Computed values

| Compound | Space group | Case | Functional | Remark | Result |
|---|---|---|---|---|---|
| 4H-silicon carbide | - | point defect Gd_C, Wyckoff 2a site, 4-fold coordinated by Si, mean neighbour distance 1.89 Å | G0W0@r2SCAN + r2SCAN relaxation energies | the host's gap may be too narrow; not converged with the cell's size; not checked against measurements; 4f levels left out | E(2+/+) - E_VBM 2.05 eV |
| monoclinic HfO2 | P21/c | Rh on Hf's site | HSE06 | less sure for a partly filled d or f shell; a charge may not be stable; the host's gap may be too narrow | E(-/2-) - E_VBM 4.17 eV; E_CBM - E(-/2-) 1.51 eV; E(2-/3-) - E_VBM 4.31 eV; E_CBM - E(2-/3-) 1.37 eV |
| indium(III) arsenide | - | point defect Ag_i | HSE06 + a hydrogenic model with r2SCAN's band mass | a lower state may be missing; spin-orbit coupling matters here, and is left out; less sure for a partly filled d or f shell; this method missed its lab check | E(+/0) - E_VBM 0.43 eV; donor ionization energy (+/0) 0.00 eV |
| Hf adsorbed on free-standing single-layer 2H-MoTe2 | - | - | rev-vdW-DF2 | the same atoms are lower as another defect; such values missed their lab check | E(+/0) - E_VBM 0.63 eV; donor ionization energy (+/0) 0.48 eV; vacuum-aligned ε(+1/0) -4.45 eV; acceptor ionization energy (0/-) 1.28 eV; E_CBM - E(0/-) -0.18 eV; vacuum-aligned ε(0/-1) -3.80 eV |
| Pb2ZrTiO6 | R3m | Sb on Ti's site | DD-RSH-CAM | this method missed its lab check | E(+/0) - E_VBM 3.22 eV; donor ionization energy (+/0) 1.17 eV |
| aluminum nitride | - | point defect Si_N, M_tot = 1 μ_B at q = +4, M_tot = 2 μ_B at q = +3 | HISS | it has rearranged away from the named sites; one charge is never the lowest (negative U); an unsure charge correction; this method missed its lab check | E(4+/3+) - E_VBM 1.55 eV; E_CBM - E(4+/3+) 5.07 eV |
| silicon | - | point defect N_i, net magnetization 1 μB (q = 0), 0 μB (q = -1), metastable geometry for q = -1 | r2SCAN | one charge would lose its carrier to a band; this method missed its lab check | acceptor ionization energy (0/-) 0.79 eV; E_CBM - E(0/-) -0.01 eV |
| (O2)_S defect in isolated 1L 1T-ZrS2 | - | - | r2SCAN+rVV10 | the same atoms are lower as another defect; such values missed their lab check | E(0/2-) - E_VBM 1.86 eV; E_CBM - E(0/2-) -0.32 eV; vacuum-aligned ε(0/-2) -4.94 eV; E(2+/0) - E_VBM -0.28 eV; E_CBM - E(2+/0) 1.81 eV; vacuum-aligned ε(+2/0) -7.08 eV |
| bixbyite yttria | - | point defect Al_Y, lowest-energy configuration for each charge state | r2SCAN | not checked against measurements | E(+/0) - E_VBM 0.24 eV; pressure coefficient of the (+1/0) transition level relative to the valence band maximum -9 meV/GPa; pressure derivative of the (+1/0) level depth below the conduction-band minimum 36 meV/GPa |
| monoclinic YAl3N4 | Cm | point defect B_N, ordered alloy, Wyckoff position 2a, neighbors: 2 Al + 2 Y, mean distance 1.99 Å | G0W0@r2SCAN + r2SCAN relaxation energies | an unsure finite-size correction; the host's gap may be too narrow; not converged with the cell's size; not checked against measurements | E(5+/4+) - E_VBM 0.64 eV; E(4+/2+) - E_VBM 0.88 eV |
| gallium(III) arsenide | - | point defect Pt_Ga | r2SCAN with HSE06 band edges | spin-orbit coupling matters here, and is left out; less sure for a partly filled d or f shell | acceptor ionization energy (0/-) 0.76 eV; E_CBM - E(0/-) 0.60 eV |
| orthorhombic zirconium dioxide | Pca2_1 | point defect Ni_i | r2SCAN with HSE06 band edges | a lower state may be missing; less sure for a partly filled d or f shell; the host's gap may be too narrow | E(+/0) - E_VBM 3.79 eV; donor ionization energy (+/0) 1.70 eV; E(0/2-) - E_VBM 4.60 eV; E_CBM - E(0/2-) 0.90 eV |
| 2H-molybdenum disulphide | P6_3/mmc | point defect Zr_Mo | G0W0@r2SCAN + r2SCAN+rVV10 relaxation energies | less sure for a partly filled d or f shell; not converged with the cell's size; not checked against measurements | acceptor ionization energy (0/-) 0.30 eV; E(-/2-) - E_VBM 0.74 eV |
| HfZrO4 | P21 | N on O's site, an ordered alloy, on the 2a site with 2 Zr + 1 Hf + 1 O neighbours at a mean 2.21 Å | G0W0@r2SCAN + r2SCAN relaxation energies | a charge may not be stable; the host's gap may be too narrow; not converged with the cell's size; not checked against measurements | E(3+/2+) - E_VBM 1.70 eV; E(2+/+) - E_VBM 1.57 eV; E(+/0) - E_VBM 2.01 eV |
| Pt on N's site in free-standing monolayer h-BN | - | - | r2SCAN+rVV10 + spin-orbit coupling | such values missed their lab check | E(+/0) - E_VBM 1.39 eV; vacuum-aligned ε(+1/0) -4.65 eV; acceptor ionization energy (0/-) 4.53 eV; vacuum-aligned ε(0/-1) -1.51 eV |
| GaAl7N8 | Cm | Fe on Al's site, an ordered alloy, on the 2a site with 4 N neighbours at a mean 1.90 Å | r2SCAN with HSE06 band edges | less sure for a partly filled d or f shell; a charge may not be stable; the host's gap may be too narrow; this method missed its lab check | E(2+/+) - E_VBM 0.21 eV; E_CBM - E(2+/+) 5.02 eV |